Relaxed structures from a DFT study of these cases:
- an N vacancy with added 2 H near the interface of Al2SiO5 on GaN(0001)
- an N vacancy near the interface of Al2SiO5 on GaN(0001)

They can include metastable forms and reference structures, such as a clean host or a free molecule. Learned potentials proposed many of the starting structures, and made any amorphous part.

A periodic cell (Al30Ga75H6N74O76Si15, net moment 1 μB), relaxed in r2SCAN:
276
Lattice="11.4785 0 0 -0.4415 11.47 0 0.5053 -0.5656 23.5528" pbc="T T T"
N 3.594 0.93 0.026
N 7.244 8.616 0.036
N 1.002 10.142 0.035
N 0.474 1.668 0.052
N 2.7 3.969 0.082
N 8.082 5.563 0.069
N 10.288 7.853 0.061
N 9.39 10.878 0.071
Ga 8.468 0.731 0.495
Ga 5.391 1.504 0.493
Ga 7.578 3.744 0.54
Ga 3.645 7.541 0.541
Ga 10.692 3.008 0.643
Ga 4.513 4.526 0.575
Ga 1.421 5.301 0.628
Ga 9.883 6.013 0.609
Ga 6.703 6.837 0.62
Ga 5.853 9.838 0.559
Ga 2.825 10.56 0.587
Ga 2.249 2.197 0.684
Ga 0.59 8.34 0.655
Ga 8.942 9.088 0.719
Ga -0.323 11.384 0.714
N 8.487 0.695 2.474
N 5.409 1.455 2.474
N 7.612 3.752 2.505
N 4.518 4.513 2.543
N 3.624 7.572 2.535
N 5.855 9.885 2.524
N 2.301 2.201 2.609
N 10.7 2.988 2.587
N 1.434 5.308 2.577
N 9.837 6.05 2.567
N 6.732 6.82 2.577
N 0.573 8.344 2.589
N 8.957 9.108 2.636
N 2.768 10.626 2.551
N -0.332 11.384 2.631
Ga 5.845 3.246 3.144
Ga 6.731 0.191 3.155
Ga 3.655 0.933 3.187
Ga 0.536 1.707 3.244
Ga 8.921 2.477 3.167
Ga 2.759 4.011 3.183
Ga 11.152 4.776 3.211
Ga 8.057 5.538 3.176
Ga 4.955 6.301 3.171
Ga 1.893 7.073 3.236
Ga 10.286 7.826 3.233
Ga 7.167 8.602 3.204
Ga 4.089 9.35 3.178
Ga 1.018 10.124 3.239
Ga 9.366 10.904 3.224
N 6.746 0.182 5.113
N 3.648 0.946 5.149
N 8.937 2.474 5.122
N 5.851 3.256 5.096
N 2.753 4.009 5.138
N 8.062 5.54 5.134
N 4.957 6.308 5.131
N 4.082 9.365 5.146
N 0.546 1.702 5.188
N 11.155 4.77 5.156
N 1.881 7.078 5.183
N 10.286 7.842 5.181
N 7.17 8.605 5.156
N 1.01 10.134 5.19
N 9.389 10.897 5.17
Ga 5.429 1.474 5.724
Ga 11.595 -0.082 5.841
Ga 8.505 0.698 5.783
Ga 2.318 2.231 5.781
Ga 10.7 2.988 5.785
Ga 7.614 3.752 5.753
Ga 4.52 4.523 5.758
Ga 1.441 5.286 5.795
Ga 9.832 6.048 5.775
Ga 6.721 6.812 5.766
Ga 3.654 7.583 5.806
Ga 0.572 8.358 5.84
Ga 8.938 9.109 5.797
Ga 5.841 9.874 5.789
Ga 2.774 10.635 5.825
N 5.445 1.486 7.65
N 8.527 0.692 7.731
N 2.307 2.235 7.75
N 10.71 2.986 7.734
N 7.619 3.748 7.706
N 4.508 4.52 7.71
N 1.44 5.291 7.741
N 9.844 6.05 7.718
N 6.714 6.809 7.717
N 5.832 9.872 7.746
N 11.598 -0.093 7.809
N 3.652 7.585 7.755
N 0.587 8.383 7.796
N 8.941 9.102 7.751
N 2.775 10.655 7.815
Ga 6.744 0.199 8.316
Ga 3.687 0.996 8.298
Ga 5.838 3.263 8.333
Ga 8.063 5.546 8.302
Ga 0.533 1.705 8.406
Ga 8.947 2.482 8.364
Ga 2.757 4.026 8.398
Ga 11.159 4.768 8.363
Ga 4.952 6.287 8.393
Ga 1.896 7.069 8.402
Ga 10.288 7.834 8.364
Ga 7.165 8.588 8.368
Ga 9.375 10.873 8.428
Ga 4.078 9.347 8.465
Ga 1.026 10.157 8.524
H 4.242 0.987 9.875
N 6.787 0.182 10.24
N 8.069 5.544 10.228
N 8.927 2.494 10.324
N 5.807 3.251 10.283
N 11.155 4.757 10.316
N 4.948 6.231 10.345
N 1.891 7.056 10.335
N 10.301 7.804 10.299
N 7.154 8.559 10.316
N 0.435 1.694 10.366
N 2.723 4.036 10.358
N 4.086 9.268 10.423
N 9.342 10.843 10.407
N 1.014 10.15 10.548
Ga 7.585 3.796 10.841
Ga 5.514 1.429 10.889
Ga 2.231 2.208 10.88
Ga 9.819 6.038 10.859
Ga 6.714 6.767 10.885
Ga 5.864 9.87 10.918
Ga 8.489 0.707 10.956
Ga 10.662 3.017 10.991
Ga 4.486 4.484 11.047
Ga 1.417 5.306 10.981
Ga 0.566 8.305 10.958
Ga 8.922 9.014 11.011
Ga 11.512 -0.075 11.075
Ga 3.65 7.465 11.122
Ga 2.838 10.368 11.428
H 3.474 0.464 11.544
H 9.047 8.671 12.494
O 5.942 10.423 12.617
O 5.449 1.798 12.727
O 7.553 3.82 12.69
O 9.755 5.686 12.708
O 6.8 6.379 12.669
O 8.343 1.077 12.825
O 2.147 2.211 12.771
O 0.9 8.142 12.776
O 11.07 0.361 12.924
O 11.014 3.153 12.905
O 4.164 4.099 12.904
O 1.139 5.432 12.877
O 3.556 6.914 12.87
O 3.3 9.777 13.13
Al 7.094 2.25 13.386
Al 0.567 1.797 13.529
Al 3.821 2.166 13.545
Al 11.089 4.828 13.501
Al 8.154 5.419 13.508
Al 2.131 6.617 13.801
Al 9.477 0.16 13.887
O 8.088 10.073 14.008
Si 6.393 10.072 14.093
Si 0.496 8.775 14.21
Al 6.281 7 14.269
O 3.486 0.686 14.386
Si 4.238 4.691 14.437
Si 2.845 10.585 14.429
O 10.439 8.782 14.526
O 1.233 10.185 14.499
O 8.055 7.002 14.63
O 5.89 8.622 14.568
O 5.52 5.534 14.842
O 8.737 4.455 14.869
Al 8.762 8.601 14.859
O 7.055 2.373 15.058
O 4.014 3.157 15.107
O 2.926 5.463 15.11
O 1.148 7.512 15.1
O 6.425 -0.321 15.194
O 0.777 1.744 15.202
O 11.167 5.236 15.281
O 9.716 0.73 15.469
O 3.5 10.234 15.938
Si 9.732 4.743 16.034
Al 11.547 6.747 16.445
O 8.557 9.222 16.425
Al 1.026 0.795 16.557
Si 6.639 2.427 16.561
Al 5.561 -0.372 16.683
O 5.263 1.527 16.845
Al 3.577 2.443 16.785
O 10.085 3.349 16.847
O 0.725 10.572 16.938
Al 9.468 1.365 17.007
O 1.785 3.511 17.002
Al 2.769 5.07 16.974
O 9.657 6.103 16.957
O 2.667 0.978 17.247
O 6.608 3.887 17.199
O 1.44 6.184 17.434
O 11.128 8.134 17.43
O 7.744 1.596 17.51
Al 2.613 10.643 17.459
Al 11.702 3.229 17.688
O 4.02 3.927 17.735
O 3.866 6.638 17.702
O 6.68 6.789 17.731
Si 8.101 9.702 17.841
O 6.487 10.136 17.78
O 11.29 1.38 17.88
Si 0.346 9.408 18.02
O 9.333 -0.28 18.231
Al 8.403 6.737 18.23
O 1.983 9.059 18.256
O 4.17 10.842 18.273
Si 5.297 6.917 18.533
Al 2.381 7.329 18.468
Al 5.578 4.106 18.581
O 8.407 8.447 18.834
O 11.297 4.108 19.132
Al 5.414 10.084 19.245
O 11.177 10.174 19.249
Al 10.715 0.149 19.256
O 8.8 5.306 19.274
O 4.947 8.318 19.3
Al 7.527 1.731 19.373
O 9.153 2.538 19.42
O 6.197 2.833 19.628
Si 9.747 4.086 19.647
O 5.373 5.597 19.552
O 7.076 0.09 19.969
O 2.059 6.956 20.072
O 10.673 0.904 20.905
O 5.35 10.034 21.102
O 1.742 -0.373 21.288
O 7.664 1.982 21.335
O 1.415 2.567 21.297
O 10.118 3.804 21.274
O 2.327 4.726 21.314
O 9.39 7.314 21.293
O 6.36 7.502 21.341
O 8.045 9.871 21.337
O 4.611 2.61 21.41
O 2.936 9.05 21.357
Al 9.432 2.141 21.539
Si 6.241 2.94 21.508
O 6.7 4.482 21.495
Al 5.677 5.88 21.505
O 0.257 6.011 21.465
Si 2.434 6.351 21.507
O 4.06 6.681 21.506
Al 4.613 8.439 21.524
O 0.244 8.64 21.451
Si 6.757 10.815 21.483
Al 0.456 4.231 21.571
Al 0.829 0.99 21.749
Al 7.935 8.152 21.685
Al 3.05 3.203 21.789
Si 1.525 9.593 21.811
Si 10.874 7.314 21.855
H 4.051 0.364 22.558
H 8.552 5.014 22.601
H 9.901 10.233 22.605
N 7.186 -0.333 23.256
N 9.471 1.939 23.429
N 6.319 2.7 23.413
N 2.318 6.527 23.37
N 11.695 4.172 23.511
N 5.482 5.725 23.527
N 4.635 8.741 23.493

A periodic cell (Al30Ga75H6N74O76Si15, net moment 1 μB), relaxed in r2SCAN:
276
Lattice="11.4785 0 0 -0.4415 11.47 0 0.5053 -0.5656 23.5528" pbc="T T T"
N 3.594 0.93 0.026
N 7.244 8.617 0.037
N 1.002 10.142 0.035
N 0.474 1.668 0.052
N 2.7 3.969 0.082
N 8.082 5.563 0.069
N 10.287 7.853 0.061
N 9.39 10.878 0.072
Ga 8.468 0.731 0.495
Ga 5.391 1.504 0.494
Ga 7.578 3.744 0.54
Ga 3.645 7.541 0.541
Ga 10.692 3.008 0.643
Ga 4.513 4.526 0.575
Ga 1.421 5.301 0.628
Ga 9.882 6.013 0.609
Ga 6.703 6.837 0.62
Ga 5.853 9.838 0.56
Ga 2.825 10.56 0.588
Ga 2.249 2.198 0.684
Ga 0.59 8.34 0.655
Ga 8.942 9.088 0.719
Ga -0.323 11.384 0.714
N 8.487 0.695 2.475
N 5.408 1.455 2.474
N 7.612 3.753 2.505
N 4.518 4.513 2.543
N 3.624 7.572 2.535
N 5.855 9.886 2.524
N 2.301 2.201 2.609
N 10.7 2.988 2.587
N 1.434 5.308 2.577
N 9.837 6.05 2.566
N 6.732 6.82 2.577
N 0.573 8.344 2.589
N 8.957 9.108 2.636
N 2.768 10.626 2.551
N -0.332 11.384 2.631
Ga 5.845 3.246 3.144
Ga 6.731 0.191 3.156
Ga 3.654 0.933 3.187
Ga 0.535 1.707 3.244
Ga 8.92 2.477 3.166
Ga 2.759 4.011 3.183
Ga 11.152 4.776 3.211
Ga 8.057 5.538 3.176
Ga 4.955 6.301 3.171
Ga 1.893 7.073 3.236
Ga 10.286 7.826 3.233
Ga 7.167 8.602 3.204
Ga 4.088 9.35 3.178
Ga 1.017 10.124 3.239
Ga 9.365 10.904 3.224
N 6.746 0.183 5.114
N 3.647 0.946 5.149
N 8.937 2.474 5.122
N 5.85 3.256 5.097
N 2.753 4.009 5.138
N 8.062 5.54 5.134
N 4.956 6.308 5.131
N 4.082 9.366 5.146
N 0.546 1.702 5.188
N 11.155 4.77 5.156
N 1.881 7.078 5.183
N 10.286 7.842 5.181
N 7.17 8.605 5.156
N 1.01 10.134 5.19
N 9.388 10.897 5.17
Ga 5.428 1.474 5.726
Ga 11.595 -0.082 5.841
Ga 8.505 0.698 5.783
Ga 2.318 2.231 5.781
Ga 10.7 2.988 5.785
Ga 7.613 3.752 5.753
Ga 4.52 4.523 5.759
Ga 1.441 5.286 5.795
Ga 9.832 6.048 5.775
Ga 6.721 6.812 5.766
Ga 3.654 7.583 5.806
Ga 0.572 8.358 5.84
Ga 8.938 9.109 5.797
Ga 5.841 9.874 5.789
Ga 2.773 10.636 5.826
N 8.527 0.692 7.731
N 5.444 1.486 7.652
N 2.307 2.236 7.749
N 10.71 2.986 7.734
N 7.619 3.748 7.706
N 4.508 4.521 7.71
N 1.44 5.291 7.741
N 9.844 6.05 7.717
N 6.714 6.809 7.717
N 5.832 9.872 7.747
N 11.597 -0.093 7.809
N 3.652 7.586 7.755
N 0.587 8.383 7.796
N 8.94 9.102 7.751
N 2.774 10.656 7.816
Ga 6.744 0.199 8.316
Ga 3.686 0.997 8.303
Ga 5.838 3.263 8.332
Ga 8.063 5.546 8.301
Ga 0.533 1.705 8.405
Ga 8.947 2.482 8.364
Ga 2.757 4.026 8.398
Ga 11.159 4.768 8.363
Ga 4.951 6.288 8.393
Ga 1.896 7.068 8.402
Ga 10.288 7.834 8.364
Ga 7.165 8.588 8.368
Ga 9.374 10.872 8.428
Ga 4.077 9.348 8.465
Ga 1.025 10.157 8.524
H 4.248 0.978 9.882
N 6.79 0.181 10.239
N 8.069 5.544 10.228
N 8.928 2.494 10.324
N 5.808 3.252 10.282
N 11.156 4.757 10.316
N 4.947 6.231 10.345
N 1.892 7.055 10.335
N 10.3 7.803 10.299
N 7.154 8.559 10.316
N 0.435 1.693 10.366
N 2.724 4.035 10.358
N 4.086 9.27 10.423
N 9.342 10.842 10.407
N 1.012 10.148 10.547
Ga 7.586 3.796 10.841
Ga 5.518 1.431 10.888
Ga 2.232 2.206 10.879
Ga 9.819 6.037 10.859
Ga 6.714 6.767 10.885
Ga 5.864 9.871 10.919
Ga 8.491 0.707 10.956
Ga 10.663 3.016 10.991
Ga 4.487 4.484 11.046
Ga 1.417 5.305 10.981
Ga 0.565 8.304 10.957
Ga 8.922 9.013 11.01
Ga 11.512 -0.077 11.075
Ga 3.649 7.466 11.123
Ga 2.835 10.369 11.427
H 3.446 0.469 11.541
H 9.048 8.671 12.494
O 5.944 10.424 12.617
O 5.448 1.796 12.726
O 7.553 3.82 12.69
O 9.755 5.686 12.707
O 6.801 6.379 12.669
O 8.344 1.077 12.825
O 2.147 2.214 12.77
O 0.901 8.143 12.775
O 11.071 0.362 12.924
O 11.014 3.153 12.905
O 4.165 4.099 12.904
O 1.14 5.432 12.877
O 3.556 6.915 12.87
O 3.301 9.78 13.128
Al 7.094 2.249 13.385
Al 0.568 1.798 13.528
Al 3.822 2.167 13.545
Al 11.089 4.828 13.501
Al 8.155 5.418 13.509
Al 2.131 6.616 13.801
Al 9.478 0.161 13.887
O 8.09 10.074 14.008
Si 6.394 10.073 14.093
Si 0.497 8.775 14.209
Al 6.281 7 14.269
O 3.486 0.687 14.386
Si 4.239 4.692 14.437
Si 2.846 10.586 14.428
O 10.44 8.781 14.526
O 1.234 10.185 14.499
O 8.056 7.003 14.63
O 5.891 8.623 14.568
O 5.521 5.535 14.843
O 8.737 4.455 14.87
Al 8.763 8.601 14.859
O 7.054 2.373 15.058
O 4.015 3.158 15.107
O 2.927 5.463 15.11
O 1.149 7.512 15.1
O 6.426 -0.321 15.194
O 0.778 1.743 15.202
O 11.167 5.237 15.281
O 9.716 0.731 15.469
O 3.5 10.235 15.938
Si 9.732 4.744 16.034
Al 11.547 6.748 16.445
O 8.557 9.222 16.424
Al 1.026 0.796 16.557
Si 6.639 2.427 16.561
Al 5.562 -0.372 16.683
O 5.263 1.528 16.845
Al 3.578 2.443 16.785
O 10.086 3.35 16.847
O 0.726 10.572 16.938
Al 9.468 1.365 17.008
O 1.785 3.511 17.002
Al 2.769 5.07 16.974
O 9.658 6.104 16.957
O 2.668 0.978 17.247
O 6.608 3.887 17.198
O 1.44 6.184 17.434
O 11.129 8.135 17.429
O 7.744 1.596 17.51
Al 2.613 10.643 17.458
Al 11.702 3.229 17.689
O 4.02 3.927 17.735
O 3.866 6.638 17.702
O 6.681 6.789 17.731
Si 8.101 9.703 17.841
O 6.487 10.137 17.779
O 11.29 1.38 17.88
Si 0.347 9.409 18.019
O 9.334 -0.28 18.231
Al 8.404 6.737 18.23
O 1.983 9.059 18.255
O 4.17 10.843 18.273
Si 5.297 6.918 18.533
Al 2.381 7.329 18.468
Al 5.578 4.106 18.581
O 8.407 8.447 18.834
O 11.297 4.108 19.134
Al 5.414 10.084 19.245
O 11.178 10.174 19.249
Al 10.715 0.149 19.256
O 8.8 5.306 19.274
O 4.947 8.318 19.299
Al 7.527 1.731 19.373
O 9.153 2.538 19.42
O 6.197 2.833 19.628
Si 9.746 4.086 19.648
O 5.373 5.597 19.552
O 7.075 0.09 19.969
O 2.059 6.956 20.072
O 10.673 0.904 20.905
O 5.35 10.034 21.102
O 1.742 -0.373 21.288
O 7.663 1.981 21.335
O 1.415 2.567 21.297
O 10.117 3.804 21.275
O 2.327 4.726 21.314
O 9.389 7.315 21.293
O 6.36 7.502 21.341
O 8.044 9.872 21.337
O 4.611 2.61 21.41
O 2.936 9.05 21.357
Al 9.432 2.14 21.54
Si 6.241 2.94 21.508
O 6.701 4.482 21.495
Al 5.678 5.88 21.505
O 0.255 6.011 21.465
Si 2.435 6.351 21.507
O 4.06 6.681 21.505
Al 4.613 8.439 21.525
O 0.244 8.64 21.451
Si 6.757 10.815 21.483
Al 0.455 4.231 21.57
Al 0.829 0.99 21.749
Al 7.934 8.152 21.685
Al 3.05 3.203 21.789
Si 1.525 9.593 21.811
Si 10.873 7.314 21.855
H 4.051 0.365 22.558
H 8.552 5.014 22.601
H 9.9 10.233 22.605
N 7.185 -0.333 23.256
N 9.471 1.939 23.43
N 6.319 2.7 23.413
N 2.318 6.527 23.37
N 11.695 4.172 23.51
N 5.482 5.725 23.527
N 4.635 8.741 23.493

A periodic cell (Al30Ga75H6N74O76Si15, net moment 1 μB), relaxed in r2SCAN:
276
Lattice="11.4785 0 0 -0.4415 11.47 0 0.5053 -0.5656 23.5528" pbc="T T T"
N 3.585 0.929 0.017
N 0.466 1.668 0.05
N 7.235 8.614 0.038
N 0.992 10.142 0.027
N 2.695 3.971 0.074
N 8.072 5.56 0.068
N 10.279 7.853 0.056
N 9.377 10.877 0.068
Ga 8.457 0.731 0.498
Ga 5.381 1.502 0.489
Ga 7.569 3.741 0.543
Ga 3.636 7.541 0.538
Ga 10.683 3.01 0.639
Ga 4.507 4.526 0.572
Ga 1.414 5.303 0.62
Ga 9.873 6.011 0.605
Ga 6.694 6.834 0.621
Ga 0.582 8.338 0.65
Ga 5.845 9.838 0.562
Ga 2.814 10.561 0.584
Ga 2.242 2.199 0.677
Ga 8.933 9.087 0.72
Ga -0.336 11.382 0.707
N 8.464 0.694 2.476
N 5.392 1.454 2.465
N 7.593 3.748 2.506
N 4.509 4.511 2.537
N 3.611 7.57 2.528
N 5.839 9.889 2.524
N 2.75 10.623 2.543
N 2.285 2.2 2.598
N 10.681 2.987 2.579
N 1.419 5.306 2.566
N 9.82 6.046 2.561
N 6.717 6.82 2.576
N 0.556 8.34 2.581
N 8.94 9.107 2.634
N -0.354 11.379 2.62
Ga 6.707 0.195 3.167
Ga 3.639 0.931 3.179
Ga 0.516 1.703 3.228
Ga 8.903 2.474 3.169
Ga 5.827 3.237 3.152
Ga 2.747 4.011 3.17
Ga 11.137 4.772 3.205
Ga 8.039 5.534 3.174
Ga 4.941 6.299 3.169
Ga 1.879 7.07 3.227
Ga 10.268 7.823 3.226
Ga 7.148 8.603 3.205
Ga 4.072 9.35 3.176
Ga 0.997 10.122 3.231
Ga 9.344 10.904 3.224
N 6.705 0.192 5.128
N 3.619 0.941 5.131
N 8.914 2.468 5.124
N 5.826 3.241 5.108
N 2.74 4.013 5.117
N 11.137 4.761 5.149
N 8.038 5.534 5.131
N 4.939 6.308 5.127
N 4.06 9.366 5.139
N 0.517 1.694 5.163
N 1.863 7.073 5.17
N 10.258 7.836 5.172
N 7.143 8.608 5.157
N 0.979 10.129 5.177
N 9.353 10.898 5.169
Ga 2.291 2.231 5.747
Ga 11.566 -0.084 5.829
Ga 8.466 0.696 5.794
Ga 5.372 1.468 5.769
Ga 10.681 2.976 5.779
Ga 7.59 3.743 5.756
Ga 4.503 4.522 5.755
Ga 1.427 5.279 5.779
Ga 9.811 6.039 5.764
Ga 6.702 6.812 5.763
Ga 3.634 7.585 5.797
Ga 0.548 8.349 5.821
Ga 8.913 9.107 5.793
Ga 5.813 9.879 5.796
Ga 2.743 10.638 5.819
N 8.468 0.688 7.745
N 5.348 1.484 7.714
N 2.255 2.261 7.672
N 10.69 2.967 7.732
N 7.6 3.738 7.707
N 4.499 4.528 7.705
N 1.426 5.285 7.726
N 9.824 6.032 7.704
N 6.699 6.812 7.715
N 3.633 7.589 7.747
N 8.912 9.099 7.747
N 11.559 -0.098 7.797
N 0.554 8.354 7.771
N 5.798 9.885 7.756
N 2.726 10.644 7.787
Ga 5.819 3.264 8.349
Ga 11.146 4.751 8.336
Ga 8.043 5.539 8.295
Ga 10.256 7.82 8.343
Ga 6.673 0.222 8.351
Ga 3.571 0.993 8.413
Ga 0.538 1.696 8.388
Ga 8.93 2.472 8.365
Ga 2.747 4.012 8.363
Ga 4.936 6.296 8.383
Ga 1.879 7.058 8.378
Ga 7.132 8.599 8.368
Ga 4.034 9.363 8.446
Ga 9.334 10.875 8.421
Ga 0.982 10.126 8.484
N 8.074 5.556 10.222
N 6.639 0.273 10.28
N 8.986 2.476 10.327
N 5.87 3.324 10.291
N 2.773 3.947 10.339
N 11.172 4.722 10.295
N 4.942 6.269 10.339
N 1.889 7.007 10.318
N 10.258 7.776 10.276
N 7.109 8.595 10.315
N 0.631 1.645 10.371
N 4.019 9.32 10.414
N 9.295 10.863 10.403
N 0.915 10.046 10.489
Ga 2.656 1.93 10.614
Ga 7.644 3.798 10.841
Ga 9.829 6.007 10.833
Ga 10.773 2.95 10.945
Ga 1.452 5.232 10.912
Ga 6.716 6.785 10.879
Ga 0.52 8.222 10.926
Ga 5.801 9.92 10.917
Ga 11.508 -0.093 11.027
Ga 8.414 0.717 10.956
Ga 5.341 1.574 10.966
Ga 4.511 4.509 11.016
Ga 8.893 9.019 10.995
Ga 3.634 7.483 11.111
Ga 2.671 10.309 11.398
H 2.859 0.385 11.714
H 9.048 8.668 12.475
O 6.003 10.409 12.62
H 2.061 3.39 12.745
O 7.653 3.846 12.691
O 9.817 5.711 12.695
O 6.835 6.394 12.667
O 0.923 8.074 12.749
O 8.421 1.079 12.834
O 11.126 0.332 12.912
O 5.61 1.838 12.853
O 2.195 2.429 12.852
O 11.058 3.129 12.89
O 4.209 4.119 12.913
O 1.216 5.318 12.862
O 3.573 6.917 12.858
O 3.346 9.792 13.065
Al 7.238 2.286 13.429
Al 0.557 1.765 13.537
Al 11.11 4.808 13.49
Al 8.213 5.448 13.493
Al 3.996 2.193 13.563
Al 2.152 6.581 13.774
Al 9.53 0.138 13.883
O 8.138 10.067 14.012
Si 6.444 10.075 14.096
O 3.437 0.704 14.244
Si 0.534 8.74 14.178
Al 6.327 7.014 14.269
Si 4.292 4.709 14.45
O 1.275 10.148 14.448
Si 2.872 10.595 14.362
O 10.48 8.767 14.5
O 8.101 7.005 14.626
O 5.935 8.632 14.593
O 8.817 4.473 14.841
O 5.565 5.557 14.857
Al 8.81 8.598 14.857
O 7.214 2.386 15.107
O 4.095 3.167 15.123
O 2.96 5.449 15.107
O 1.186 7.487 15.077
O 6.488 -0.303 15.186
O 0.822 1.74 15.193
O 11.225 5.226 15.271
O 9.782 0.716 15.465
O 3.541 10.293 15.874
Si 9.788 4.742 16.028
Al 0.108 6.745 16.433
O 8.609 9.221 16.421
Al 1.065 0.817 16.566
Si 6.704 2.435 16.578
Al 5.62 -0.362 16.668
O 5.317 1.536 16.823
Al 3.633 2.453 16.797
O 10.124 3.35 16.848
O 9.708 6.103 16.95
O 0.774 10.585 16.898
Al 9.5 1.343 17.005
O 1.814 3.51 17.013
Al 2.8 5.072 16.979
O 2.718 0.988 17.226
O 6.65 3.894 17.214
O 1.471 6.185 17.43
O 11.171 8.149 17.392
Al 2.659 10.649 17.409
O 7.784 1.586 17.534
Al 0.253 3.237 17.709
O 4.055 3.932 17.741
O 3.894 6.63 17.687
O 6.714 6.79 17.717
Si 8.143 9.697 17.836
O 6.532 10.136 17.77
O 11.329 1.384 17.886
Si 0.395 9.42 17.981
O 9.377 -0.286 18.225
Al 8.436 6.735 18.22
O 2.031 9.064 18.208
O 4.212 10.837 18.233
Si 5.327 6.919 18.515
Al 2.416 7.336 18.457
Al 5.612 4.112 18.59
O 8.446 8.441 18.826
O 11.317 4.111 19.152
Al 5.443 10.079 19.229
O 11.234 10.182 19.216
Al 10.752 0.145 19.258
O 8.82 5.305 19.261
O 4.967 8.322 19.265
Al 7.546 1.728 19.389
O 9.171 2.541 19.433
O 5.398 5.607 19.544
O 6.207 2.824 19.625
Si 9.76 4.087 19.653
O 7.093 0.083 19.967
O 2.061 6.965 20.055
O 10.681 0.901 20.902
O 5.35 10.03 21.086
O 1.743 -0.369 21.284
O 7.668 1.982 21.335
O 1.418 2.569 21.292
O 10.119 3.812 21.282
O 2.327 4.73 21.299
O 9.384 7.303 21.291
O 6.353 7.506 21.339
O 2.929 9.051 21.35
O 8.043 9.86 21.335
O 4.61 2.616 21.398
O 0.232 8.647 21.443
Al 9.437 2.143 21.54
Si 6.241 2.939 21.51
O 6.696 4.483 21.488
Al 5.673 5.883 21.504
O 0.269 6.022 21.46
Si 2.425 6.357 21.494
O 4.054 6.685 21.491
Al 4.607 8.443 21.533
Si 6.757 10.805 21.482
Al 0.459 4.236 21.564
Al 7.93 8.143 21.692
Al 0.833 0.993 21.751
Al 3.051 3.208 21.783
Si 1.518 9.595 21.806
Si 10.87 7.317 21.852
H 4.042 0.362 22.549
H 8.538 5.009 22.601
H 9.881 10.234 22.602
N 7.178 -0.335 23.25
N 9.463 1.937 23.428
N 6.313 2.698 23.406
N 2.313 6.529 23.36
N 11.69 4.174 23.502
N 5.474 5.725 23.52
N 4.627 8.743 23.49
